{"compound": "cubic Y2O3", "space_group": "Ia-3", "system": "Ti on Y's site, in its lowest form at each charge", "method": "r2SCAN meta-GGA", "remark": "not checked against measurements", "relaxation volume for q = +1, EF at the VBM [Å³]": -15.1, "defect relaxation volume in charge state +1 at EF = E_CBM [Å³]": -10.7, "dE_f/dε_∥ ((001) biaxial strain, tension positive, charge state +1, EF = E_VBM) [meV/%]": 139, "strain derivative of the defect formation energy for uniaxial stress along [110] (tensile strain positive), charge state +1, EF at the VBM, minimum over defect orientations [meV/%]": 42, "max ∂E_form/∂ε for [110] uniaxial stress, tension positive, maximum taken over orientations, charge state q = +1, εF = VBM [meV/%]": 70}
{"compound": "4H-silicon carbide", "system": "F-Si pair (F_i–Si_C), at a cubic (k) C lattice site, total spin moment 0 μB in the +3 charge state and 1 μB in the +2 charge state", "method": "DD-r2SCAN", "remark": "one charge is never the lowest (negative U)", "generalised configuration coordinate offset ΔQ between the +3 and +2 charge states [amu^½ Å]": 3.41, "largest single-atom relaxation between charge states +3 and +2 [angstrom]": 0.39}
{"compound": "normal spinel magnesium aluminate", "system": "Pd interstitial defect (Pd_i)", "method": "r2SCAN with HSE06 band edges", "remark": "a further charge may be stable; a lower state may be missing; the guest may have taken a host atom's site", "upper limit of the stable charge-state range [e]": 4}
{"compound": "Sc(tBu)Cl2(g) → ScCl2(g) + tBu(g)", "method": "ωB97M-V//ωB97X-D3(BJ)", "remark": "not checked against measurements; unsure, as CCSD(T) disagrees", "bond strength (BDE, 0 K) [eV]": 2.57}
{"compound": "α-cristobalite SiO2(101) with 4.9 single Si-OH groups per nm²", "system": "reaction O-Co(C5H5)* + H2S → O-Co(SH)* + CpH (co-reactant's ligand exchange; following O-H* + CoCp2 → O-Co(C5H5)* + CpH; the grafted Co is bonded to one O and one OH of the surface), slab model with a 1.63 nm² lateral cell", "method": "r2SCAN+rVV10", "remark": "its electronic state is in doubt; the reference surface isn't in its lowest form", "zero-point energy correction to the transition-state energy relative to the separated reactants [eV]": 0.08, "change in the pre-reaction adsorption energy on including ZPE [eV]": 0.12, "zero-point vibrational energy (ZPVE) correction to the reaction energy between separated reactants and separated products [eV]": 0.09}
{"compound": "H_i in a-In-Ga-Zn-O (In:Ga:Zn = 1:3:6)", "system": "154-atom supercell, sample 1", "method": "HSE06 + transition-state theory with r2SCAN prefactors", "remark": "a learned potential made the glass; the activation energy is too high, to judge by measurements", "log10 of the defect diffusion coefficient in cm²/s at 100 °C, with the Fermi level at the CBM and trapping at charge -1": -16.6, "log10 of the defect diffusion coefficient in cm²/s at 200 °C, with the Fermi level at the CBM and trapping at charge -1": -13.4, "log10 of the defect diffusion coefficient in cm²/s at 300 °C, with the Fermi level at the CBM and trapping at charge -1": -11.4, "log10 of the defect diffusion coefficient in cm²/s at 400 °C, with the Fermi level at the CBM and trapping at charge -1": -9.9}
{"compound": "rhombohedral bismuth telluride", "system": "Si-for-Te substitution (SiTe), site 6c, coordination 3 Bi + 2 Te, d_mean = 3.36 Å", "method": "r2SCAN+rVV10 with HSE06 band edges", "remark": "spin-orbit coupling matters here, and is left out; this method missed its lab check", "transition level ε(0/2-) measured from the VBM [eV]": 0.37, "transition level ε(0/2-) measured down from the CBM [eV]": 0.47}
{"compound": "bare Mo(110)", "system": "band of the in-plane vibration of H bonded to three Mo (mixed with the up-and-down vibration of H bonded to three Mo; the lower in wavenumber of 2 such; one mode per cell) at the reacting site after the step AlHMe2 → AlMe2* + H*, 1.1 nm² cell", "method": "DFT (PBEsol)", "remark": "not checked against measurements; the product may have lower forms", "out-of-plane IR intensity per cell [km/mol]": 0.0}
{"compound": "hydroxylated (-111) surface of monoclinic HfO2 with 2.3 terminal and 2.3 bridging OH groups per nm²", "system": "Ti atom (bonded to 4 O, and to O of the surface) of intact adsorbed Ti(OMe)4, at a coverage of 0.76/nm²", "method": "r2SCAN on r2SCAN+rVV10 geometries", "remark": "a bond of the surface opens; less sure, as electrons probably drifted into a level that the hole pulls down", "atoms-in-molecules (AIM) charge on Ti with the core vacancy present and its charge counted [e]": 2.04, "gain in QTAIM electron population of the adsorbate due to the core hole (exaggerates the charge transfer)": 0.43}
{"compound": "amorphous In-Ga-Zn oxide (In:Ga:Zn = 5:1:6)", "system": "Zn atom (bonded to 5 O; 3.95 Å from the defect) at interstitial H (charge -1; as H on metal; nearest metals In at 1.9 Å, In at 2.1 Å, Zn at 2.7 Å, Zn at 2.9 Å and In at 3.1 Å)", "method": "r2SCAN meta-GGA", "remark": "such values missed their lab check; a learned potential made the glass; usually not the lowest form at this charge; the sign means little, as η is near 1", "⁶⁷Zn NMR quadrupolar coupling parameter C_Q [MHz]": 22.8, "asymmetry ηQ of the quadrupole coupling tensor": 0.91}
{"compound": "Hf0.5Zr0.5O2 + 6.25 at.% Lu (cation basis), orthorhombic Pbca, antipolar, with 1.56% of O sites empty to balance the dopant charge", "system": "lattice-matched to the polar phase's (111) plane under +2% biaxial strain, own minimum-energy orientation, cation disorder from a single Hf15Zr15Lu2O63 SQS", "method": "r2SCAN+rVV10", "remark": "not checked against measurements", "energy relative to the polar orthorhombic Pca2_1 film [meV per formula unit]": -8.7}
{"compound": "single Ru adatom on Ni(111) with both in-plane lattice constants reduced by 1.5%", "method": "RPBE", "nearest Ni neighbor distance at the minimum-energy binding site [angstrom]": 2.35, "had at the global-minimum site (zero at the clean surface's outermost atom) [angstrom]": 1.84, "net Bader charge at the lowest-energy adsorption site [e]": 0.07, "unsigned Hirshfeld spin moment of the adatom in its ground-state adsorption site [μB]": 2.46, "ΔE(hcp − fcc) [eV]": -0.017}
{"compound": "reaction of H3PO4 with Si(OH)2F–OSiH3 (model compound for SiO2) that cleaves the Si–O linkage in aqueous solution", "system": "4 additional explicit H₂O, etchant at 1 mol L⁻¹, associative reaction path", "method": "ωB97M-V/SMD//B3LYP-D4", "remark": "this method missed its lab check; the change with temperature is unreliable", "Gibbs free energy barrier at 80 °C (largest rise from the reactants or any preceding minimum) [kJ mol⁻¹]": 75.3, "decadic logarithm of the Eyring–Polanyi rate per bond in s⁻¹ at 80 °C with etchant at 1 mol dm⁻³": 1.7, "Gibbs free energy barrier at 160 °C (largest rise from the reactants or any preceding minimum) [kJ mol⁻¹]": 92.2, "decadic logarithm of the Eyring–Polanyi rate per bond in s⁻¹ at 160 °C with etchant at 1 mol dm⁻³": 1.8}
{"compound": "thermal ALD of NiSi on Ni/Si-terminated NiSi(010) (axes b < a < c) from Ni(iPr-amd)2, then SiH2Cl2", "system": "doses: 10 Pa for 2 s then 100 Pa for 10 s, with 5 s purges, iPr-amd: N,N'-diisopropylacetamidinate", "method": "a mean-field microkinetic model on r2SCAN+rVV10//rev-vdW-DF2 (worse than guessing on published processes)", "remark": "this model missed its lab check; growth from the precursor alone may be false; the precursor already loosens a ligand as it lands; the model has no sink for the precursor's carbon, so any that stays limits growth; some by-products' volatility is assumed; saturation is unsure, as dense layers rebuild the surface; no growth of NiSi, with solid Si3N4 favoured; that may be false, as this functional puts deposition too far uphill", "net areal density of Ni atoms added per cycle at 100 °C [atoms/nm²]": 0.00, "net areal density of Si atoms added per cycle at 100 °C [atoms/nm²]": 0.015, "net areal density of Ni atoms added per cycle at 300 °C [atoms/nm²]": 0.00, "net areal density of Si atoms added per cycle at 300 °C [atoms/nm²]": 0.00, "net areal density of Ni atoms added per cycle at 400 °C [atoms/nm²]": 0.00, "net areal density of Si atoms added per cycle at 400 °C [atoms/nm²]": 0.00}
{"compound": "AlN(10-10) passivated with one NH2 group on every outermost Al and one H atom on every outermost N", "system": "band of the twist of NH2 bonded to Al and Hf (mixed with the bend of NH bonded to three Al; one mode per cell) at the reacting site after the step N-H* + N-Hf(NH2)3* → (N)2Hf(NH2)2* + NH3 (earlier: HfCl4 binds at N-H and loses Cl as HCl, then NH3 replaces the grafted group's Cl with NH2, releasing HCl (three times)), computational cell 0.9 nm² in area", "method": "r2SCAN+rVV10", "remark": "the product may have lower forms", "harmonic vibrational wavenumber ν̃ [cm-1]": 984, "harmonic wavenumber after deuteration (H → D) [cm-1]": 712}
{"compound": "a regular Si-Si bond with added 2 H near the interface of SiO2 on Si0.75Ge0.25(001) strained to Si", "system": "1.6 Å into the Si0.75Ge0.25 from interface 1", "method": "HISS", "remark": "one site in one model; the defect moves or rebonds away from this site; its depth differs with its charge; not checked against measurements", "binding energy of 2 H relative to free atoms (positive = bound), in charge state +1 before and after [eV]": 4.93}
{"compound": "Si(OEt)4 adsorbed on Ge(100)-(2×1), with one OH and one H on each dimer, and every OH on the same side of the row", "system": "non-dissociative adsorption, θ = 0.78 nm⁻²", "method": "HSE06-D3//r2SCAN+rVV10", "remark": "not checked against measurements", "adsorbate binding energy Eb (more negative = stronger binding) [eV]": -1.08}
{"compound": "HZO (HfZrO4)", "space_group": "Pc", "system": "Sc-for-Hf substitution (ScHf), μ_tot(q = +1) = 2 μB, μ_tot(q = 0) = 1 μB", "method": "DD-r2SCAN", "remark": "the same atoms are lower as another defect", "generalised configuration coordinate offset ΔQ between the +1 and 0 charge states [amu^½ Å]": 2.62, "largest single-atom relaxation between charge states +1 and 0 [angstrom]": 0.18}
{"compound": "monoclinic zirconium dioxide", "space_group": "P2_1/c", "system": "vacant O lattice site, four-coordinate oxygen site, q = +2, without phonon-carrier scattering, defect density 1 × 10²⁰ cm⁻³, orientational average", "method": "HSE06 (partly with r2SCAN force constants) + T-matrix and Boltzmann transport", "remark": "the same calculation in r2SCAN missed its lab check on dopants that give free carriers; the defect's scattering is probably a little low; the host's anharmonic force constants fit less well than usual; a lower structure may have been missed; this charge state may not be the stable one", "phononic thermal conductivity kph at 200 K [W/(m·K)]": 12.7}
{"compound": "rhombohedral LaAlO3", "space_group": "R-3c", "system": "Ca on La's site next to Hf on Al's site, in its lowest form at each charge", "method": "HSEsol", "remark": "not checked against measurements", "transition level ε(+/0) measured from the VBM [eV]": 0.16}
{"compound": "dititanium nitride (Ti2N)", "space_group": "P4_2/mnm", "system": "helium trapped by the nitrogen vacancy, 4-fold Ti-coordinated He, E_f(V_N) included, relative to He(g) and removed N in its elemental phase", "method": "RPBE on rescaled r2SCAN geometries", "remark": "not checked against measurements", "solution energy without ZPE correction [eV]": 6.64, "energy of solution corrected for zero-point vibrations using r2SCAN frequencies [eV]": 6.72}
{"compound": "clean W(110)", "system": "one impact of a neutral 75 eV Ar atom, θ = 0° from the surface normal, impact parameter b = 0.87 Å (W, top layer) and 0.84 Å (W, depth 2.1 Å), T_slab = 0 K, depth = 0 at the topmost host atom, negative above", "method": "r2SCAN molecular dynamics", "remark": "one trajectory, not a mean", "projectile kinetic energy at 19.4 fs [eV]": 29.87, "projectile kinetic energy at 23.3 fs [eV]": 39.81, "projectile kinetic energy at 36.4 fs [eV]": 14.64, "projectile kinetic energy at 49.6 fs [eV]": 24.14, "projectile kinetic energy at 61.5 fs [eV]": 25.11, "projectile kinetic energy at 73.3 fs [eV]": 25.22}
{"compound": "HfO2/SiO2/(110) Si heterostructure", "system": "O atom (bonded to 3 Hf at 2.01 to 2.04 Å; 2.2 Å from the defect's centre; 1.3 Å into the amorphous HfO2 from the SiO2/HfO2 interface nearest the channel's upper face) at an O vacancy (charge 0; 0.6 Å into the amorphous SiO2 from the SiO2/HfO2 interface nearest the channel's upper face) in a stack", "method": "PBEsol ΔSCF on HSE06 geometries", "remark": "atoms' shifts narrowly missed their lab check; one small model of the interface; includes this model's interface dipole", "O 1s BE shift vs. the mean BE inside defect-free a-SiO2 on the channel's top surface [eV]": -1.29, "initial-state contribution to the O 1s core-level shift, referenced to the mean line in the defect-free amorphous SiO2 on the channel's upper face [eV]": -0.19, "final-state (screening) part of the O 1s shift relative to the mean line inside the amorphous SiO2 on the channel's upper face without the defect [eV]": -1.10}
{"compound": "α-phase Ga2O3 (R-3c) where Hf occupies 1.56% of the Ga sites, dopant density 6.5 × 10²⁰ cm⁻³", "system": "neutral dopants arranged periodically, fixed undoped r2SCAN cell, without spin-orbit interaction", "method": "LAK on r2SCAN geometries", "remark": "the same calculation in HSE06 missed its lab check", "calculated electron-induced band gap change in the pristine host (jellium model, equal carrier density) [eV]": -0.006, "electron optical effective mass (undoped host, same electron concentration, jellium background) [mₑ]": 0.376, "unscreened plasma frequency of the undoped host with the same number of electrons in a jellium background [eV]": 1.54}
{"compound": "amorphous In2O3", "system": "In atom (bonded to 5 O; 3.35 Å from the defect) at interstitial H (charge -1; as H on metal; nearest metals In at 1.9 Å, In at 2.0 Å, In at 2.8 Å, In at 3.3 Å and In at 3.6 Å)", "method": "LAK on r2SCAN geometries", "remark": "such values missed their lab check, which had only other elements; a learned potential made the glass; usually not the lowest form at this charge", "quadrupole coupling constant C_Q of ¹¹⁵In [MHz]": -253}
{"compound": "ZrN", "space_group": "Fm-3m", "system": "Bi on Zr's site", "method": "r2SCAN meta-GGA", "net Bader charge of bismuth [e]": 1.52, "local magnetic moment on Bi [μB]": 0, "relaxation volume ΔV_rel [Å³]": 8.7, "minimum Bi-N distance [angstrom]": 2.39}
{"compound": "beta-Ga2O3", "space_group": "C2/m", "system": "Be on Ga's site next to Ti on Ga's site, charge 0, on the Ga site with 4 O at 1.84 to 1.87 Å and the Ga site with 6 O at 1.94 to 2.08 Å", "method": "r2SCAN meta-GGA", "Bader charge on a single Ga atom at 4.2 Å from the defect centre [e]": 2.00}
{"compound": "amorphous In-Zn mixed oxide with a molar In-to-Zn ratio of 5:1", "system": "In atom (bonded to 5 O; 3.05 Å from the defect) at interstitial H (charge -1; as a hydroxyl; nearest metals In at 2.6 Å, In at 2.8 Å, In at 2.8 Å, In at 2.8 Å and In at 2.8 Å)", "method": "r2SCAN meta-GGA", "remark": "such values missed their lab check, which had only other elements; a learned potential made the glass; it may ionize in a larger cell; metals trap two of the electrons, and in HSE06 such forms are almost never as stable as charge +1; includes a lasting rearrangement of the glass", "quadrupole coupling constant C_Q of ¹¹⁵In [MHz]": 217, "asymmetry ηQ of the quadrupole coupling tensor": 0.36}
{"compound": "(001) slab of HfO2 in the monoclinic P21/c phase between shorted Rh(110) capacitor plates", "system": "8-cation-plane film at the polar phase's lattice, twofold axis a ∥ the polar phase's long axis, fcc Rh strained to fit the film, abrupt single-domain", "method": "r2SCAN+rVV10", "remark": "not checked against measurements", "excess energy over the otherwise identical capacitor with a polar film [meV per formula unit]": -38, "interface and electrostatic-field part of the energy difference from the polar capacitor [J m-2]": 0.01}
{"compound": "AlSb (F-43m) with O on 3.12% of the Sb sites (5.4×10²⁰ cm⁻³)", "system": "periodic array of neutral dopants, at the undoped r2SCAN+rVV10 lattice, site symmetry 3m, no spin-orbit coupling", "method": "LAK on r2SCAN geometries", "remark": "not checked against measurements", "calculated mean energy of the minority-spin in-gap impurity band above the valence band maximum [eV]": 1.18, "calculated minority-spin in-gap impurity band minimum (energy above the VBM) [eV]": 0.78, "calculated upper edge of the minority-spin impurity band in the gap, measured from the valence band maximum [eV]": 1.33, "band filling of the minority-spin impurity states in the gap [%]": 0.0, "weight of the minority-spin in-gap impurity states on the O site [%]": 8, "weight of the minority-spin in-gap impurity band on the neighbors of O [%]": 24}
{"compound": "a-Al2O3 with F (reconstructed)", "system": "one impact of a neutral 35 eV Ar atom, θ = 0°, impact point 0.1 Å from the uppermost Al atom, impact parameter 0.84 Å to an F at +1.3 Å and 0.10 Å to an Al at 0 Å relative to the top, Ts = 0 K", "method": "r2SCAN molecular dynamics", "remark": "not checked against measurements; one trajectory, not a mean; a learned potential made the glass", "kinetic energy of the reflected argon atom [eV]": 1.36, "ratio of outgoing to incoming kinetic energy for scattered argon [%]": 3.9, "angle between the outgoing direction of the reflected Ar and the surface normal [deg]": 43, "total scattering angle of reflected Ar with respect to the incident beam direction [deg]": 137}
{"compound": "bare Si(100) p(2×2) surface with tilted dimers", "system": "Cl atom (bonded to Mo, and to Si of the surface; one of 4 alike) of intact adsorbed MoCl5, at a coverage of 0.85/nm²", "method": "r2SCAN ΔSCF on r2SCAN+rVV10 geometries", "remark": "not checked against measurements; may be in another magnetic state; at best metastable, as a reacted form is lower", "initial-state component of the Cl 2p3/2 binding energy shift with respect to Cl bound to H in gaseous HCl [eV]": 1.10}